4H-SiC, Ga on the Si site paired with O on the C site, 4H, q = -1, sites: C (4 Si at 1.89 Å) and Si (4 C at 1.89–1.90 Å) | DFT (r2SCAN) (remark: such values missed their lab check) | Si 2p binding energy shift relative to defect-free bulk in the initial-state approximation (single atom 3.1 Å from the defect centre): -0.47 eV | ΔE_B(C 1s) relative to the perfect crystal (initial state, mean of 2 atoms 3.5 Å from the defect centre): -0.51 eV | Si 2p binding energy shift relative to defect-free bulk in the initial-state approximation (single atom 3.5 Å from the defect centre): -0.54 eV | Si 2p binding energy shift relative to defect-free bulk in the initial-state approximation (single atom 3.6 Å from the defect centre): -0.24 eV | ΔE_B(C 1s) relative to the perfect crystal (initial state, mean of 2 atoms 3.7 Å from the defect centre): -0.32 eV | Si 2p binding energy shift relative to defect-free bulk in the initial-state approximation (single atom 4.0 Å from the defect centre): -0.47 eV
Cl-terminated Si(100)-(2×1) (one Cl per dimer atom), C atom (in C4H11O3P; bonded to 2 H and 2 C; C-C 1.53 Å) of reacted BuPO3H2 (bonded to the surface, from which Cl came loose), surface concentration Γ = 0.42 nm⁻² | HSE06 ΔSCF on r2SCAN+rVV10 geometries (remark: not checked against measurements; other products may be lower) | core-level C 1s binding-energy shift (relative to C bonded to 2 H and 2 C in gaseous BuPO3H2, 1.52 and 1.53 Å from its heavy neighbours): -0.09 eV
pristine MgO(100) surface, reaction MgCl2(N2H4)* + N2H4(g) → MgCl2(N2H4)2* at a top Mg atom (originally bonded to 5 O), surface unit cell of 1.41 nm² | r2SCAN+rVV10 (remark: not checked against measurements; a state may be metastable) | reaction energy ΔE for taking up the ligand: -1.21 eV
Ge in Fd-3m, cubic, ordered P-for-Ge substitution (1 per 16 Ge sites), cell formula Ge15P, SG F-43m, charge 0, shear plane (111), shear direction [11-2], other σ_ij = 0 | DFT (r2SCAN) | strain normal to the shear plane at 1.4% shear strain: 0.1 % | strain normal to the shear plane at 3.5% shear strain: 0.3 % | strain normal to the shear plane at 7% shear strain: 0.6 % | strain normal to the shear plane at 10.5% shear strain: 0.7 % | strain normal to the shear plane at 14% shear strain: 0.8 % | strain normal to the shear plane at 17.5% shear strain: 0.9 %
cubic BN, Cr on the B site, charge +1, spin 1, about Td symmetry, nucleus: B with 4 N at 1.56 to 1.57 Å, 3.62 Å from the atom with the most spin, mean of 6 alike | PBEsol on HSE06 geometries | isotropic hyperfine parameter a for ¹¹B: 0.19 MHz | axial part b of the boron-11 hyperfine tensor (where A∥ = a + 2b): 0.57 MHz | boron-11 quadrupole coupling constant (QCC): -0.11 MHz | net spin within the atom's Voronoi cell: 0.000 electrons
ZrC in Fm-3m, cubic, interstitial Ir diffusion | optB86b-vdW on r2SCAN geometries (remark: not checked against measurements) | migration barrier in all three dimensions: 1.63 eV | highest saddle-point energy along the Ir diffusion path relative to bulk Ir: 8.68 eV | energy of the true interstitial relative to the lowest-energy configuration, in which it occupies a host site: 0.88 eV | migration barrier for purely interstitial diffusion, without occupying a host lattice site: 0.76 eV
amorphous oxide of In and Zn in the atomic ratio 5:1, O atom (bonded to 1 In and 3 Zn; 2.78 Å from the defect) at interstitial H (charge +1; as a hydroxyl; nearest metals In at 2.7 Å, Zn at 2.7 Å, In at 2.8 Å, In at 2.9 Å and In at 3.2 Å) | HSE06 on r2SCAN geometries (remark: such values missed their lab check; a learned potential made the glass; includes a lasting rearrangement of the glass) | NQCC C_Q for ¹⁷O: 3.38 MHz
HBr adsorbed on bare Ag(111), coverage 0.87 per nm², intact | vdW-DF2 (remark: the same calculation in r2SCAN+rVV10 missed its lab check) | energy of adsorption, negative when adsorption is favorable: -0.19 eV
outward diffusive transport of N at the mixed Si–Ti termination of TiSi(210), axes b < c < a, the most weakly bound atom of an adsorbed layer of 5.1 N atoms/nm² (5 per cell), with the others left on the surface, from its most stable site 2.15 to 4.3 Å deep to that up to 2.15 Å deep | RPBE + harmonic transition-state theory on rescaled rev-vdW-DF2 geometries and vibrations (remark: not checked against measurements) | log10 k (k in s⁻¹) at 200 °C: 2.4 | log10 k (k in s⁻¹) at 300 °C: 4.2 | log10 k (k in s⁻¹) at 400 °C: 5.5
α-cristobalite SiO2(101) slab with 4.9 single Si–OH groups per square nanometer of surface, reaction O-AlBr2* + NH3 → O-AlBr(NH2)* + HBr (co-reactant's ligand exchange; following O-H* + AlBr3 → O-AlBr2* + HBr; the grafted Al is bonded to one O and one OH of the surface), 1.63 nm² surface cell | HSE06-D3(BJ)//r2SCAN+rVV10 (remark: not checked against measurements) | net energy change from isolated reactants to isolated products at the most favorable site examined: 0.75 eV
MgF2(110), ligand transfer F* + AlCl3 → Cl* + AlFCl2, which hands Cl to a top Mg atom (originally bonded to 5 F), 1.58 nm² cell | r2SCAN+rVV10 (remark: the ligand ends on another atom) | zero-point vibrational energy correction to the overall reaction energy, separated reactants to separated products: 0.00 eV
gas-phase formation of Pt(NH2NH)(CH3)(CO)2 and CH4 from Pt(CH3)2(CO)2 and N2H4 by protonolysis | PW6B95-D3(BJ)//ωB97X-D3(BJ) (remark: the same calculation in ωB97M-V missed its lab check on activation energies) | Δ‡H at 298 K (singlet PES, referenced to separated reactants): 175.4 kJ mol⁻¹
a-InGaZnO (In:Ga:Zn = 1:2:1), O atom (bonded to 1 In and 2 Ga; 3.89 Å from the defect) at interstitial H (charge +1; as a hydroxyl; nearest metals Zn at 2.2 Å, Zn at 2.6 Å, Ga at 2.7 Å, Ga at 2.8 Å and In at 2.9 Å) | DFT (r2SCAN) (remark: not checked against measurements; a learned potential made the glass; without the cell's charged background, about 0.2 eV higher per unit of positive charge; with the core hole its sign may differ) | O 1s BE shift (initial state only) vs. mean O BE of the defect-free film: 0.35 eV | initial-state O 1s core-level shift (CLS) from the same atom's binding energy in the pristine structure: 0.06 eV
gaseous SeCl3, name: selenium trichloride | binary-encounter-Bethe (BEB) theory on G0W0 levels//ωB97X-D3(BJ) (remark: not checked against measurements) | position of the maximum in the electron ionisation cross-section: 66 eV
amorphous In-Zn oxide (In:Zn = 1:2), In atom (bonded to 6 O at 2.00 to 2.48 Å), defect-free, quenched sample 6 | HSE06 on r2SCAN geometries (remark: such values missed their lab check, which had only other elements; a learned potential made the glass) | QCC C_Q for In-115: -359 MHz
Mo in Im-3m, randomly placed Cr atoms on Mo sites, 6.0 per 100 lattice sites, begun with parallel moments, atoms at rest, averaged over directions, two spin channels in parallel | PBEsol + Kubo-Greenwood (remark: the extrapolation to zero broadening is over 20% unsure; spin mixing could raise it) | residual (zero-temperature) resistivity: 1.1 uOhm cm | specific residual resistivity of the defects ρ_0/c: 0.18 μΩ cm per % of sites